Computed values

Compound  Symmetry  Case  Functional  Result
NbMo4Si  Amm2  -1% uniaxial strain along [001]  r2SCAN+SOC  N(E) within ~0.2 eV of EF 0.780 states/eV per atom; strain energy Es 1.115 meV per atom; stress along the uniaxial loading direction (positive for tension) -2.297 GPa
Ba4PtP  P2/m  under biaxial strain of +1% in the (010) plane, other dimensions fixed  rSCAN  N(E) within ~0.2 eV of EF 0.643 states/eV per atom
BaPtIrGe2  I-4m2  -  r2SCAN+SOC  N(E) within ~0.2 eV of EF 0.385 states/eV per atom
ScSb2  I4/mcm  -  r²SCAN  N(E) within ~0.2 eV of EF 0.632 states/eV per atom; ħω_p (directional average) 4.066 eV; in-plane Drude plasma frequency 3.110 eV; bare c-axis plasma frequency ωp,c 5.501 eV; ρ0λ averaged over transport directions 16.49 10⁻¹⁶ Ω m²; basal-plane ρλ 25.58 10⁻¹⁶ Ω m²
HfSn2  Cmcm  (001) plane strained biaxially by -2.25%  GGA-PBEsol  N(E) within ~0.2 eV of EF 0.374 states/eV per atom; strain energy Es 9.243 meV per atom; mean biaxial stress (tension positive) -3.079 GPa
Cu4AgIn  C2/m  at the lattice parameters of Au4AgIn  LDA (VWN)  N(E) within ~0.2 eV of EF 0.351 states/eV per atom
Co2AgGa2  P-3m1  -  DFT-LDA  N(E) within ~0.2 eV of EF 0.777 states/eV per atom; highest spin moment of any atom 0.000 Bohr magnetons
SrLaAu2P2  P-3m1  -  HSE  N(E) within ~0.2 eV of EF 0.288 states/eV per atom; polycrystalline shear modulus in the Voigt-Reuss-Hill approximation 46.05 GPa; E_Hill 116.4 GPa; elastic stiffness c11 174.5 GPa; elastic stiffness c12 63.49 GPa; elastic stiffness c13 43.16 GPa